Simulation summary

Crystal	Space group	System	Method	Remark	Result
orthorhombic Ba₂GeO₄	Fddd	-	PBEsol	-	ε_s 11.0
double perovskite Br₆Cs₂NaSc	-	-	r2SCAN	-	frequency of the lowest Γ-point optical mode (negative values denote imaginary frequencies) 18.68 1/cm; mean clamped-ion dielectric constant 3.103; directionally averaged long-wavelength refractive index 1.762; birefringence Δn (n_e − n_o) 0.000
Ba2CaSe3	P-3m1	-	PBEsol	-	average electron effective mass 0.39 m₀
tetragonal Cu₃TiZn₄	P4/mmm	-	SevenNet-l3i5 (machine-learned potential)	doubtful: it relaxed to a cell whose proportions differ from the given one's by over 8%	Hill-averaged shear modulus G_H 26.83 GPa; VRH-averaged elastic modulus E 74.71 GPa; elastic stiffness c11 142.7 GPa; elastic stiffness c12 94.67 GPa; elastic stiffness c13 108.4 GPa; elastic stiffness c33 130.3 GPa
SrO2	Immm	+2% uniaxial strain along [100]	HSE06	-	theoretical E_g^dir 4.455 eV; strain energy 1.570 meV per atom; uniaxial stress (tension positive) 1.679 GPa
rhombohedral AlO₃Sc	R3̄	-	r²SCAN+D3(BJ)-ATM	-	average electron effective mass 2.66 m₀
tetragonal As₂CdMgNa₂	P4̄m2	-	PBEsol	-	theoretical bandgap energy 0.26 eV
orthorhombic AlMo₃Ru₄	Cmmm	-	SevenNet-0 (machine-learned potential)	-	formation enthalpy -0.20 eV atom⁻¹
CaMg5Se6	C2/m	+1% biaxial strain in the (100) plane, other dimensions held	r2SCAN	without LO-TO splitting	highest Γ-point phonon frequency 313 1/cm
Y2MnFe3Al4C2	Fmmm	-	PET-OMat-S (machine-learned potential)	-	v_t (polycrystal) 4.455 km/s; Debye temperature from elastic constants 609.9 K
orthorhombic RuW	Cmmm	-	PBEsol	-	V/N 14.6 Å³/atom
Pb3CdSe4	R-3m	-	PBEsol	-	theoretical E_g^dir 0.323 eV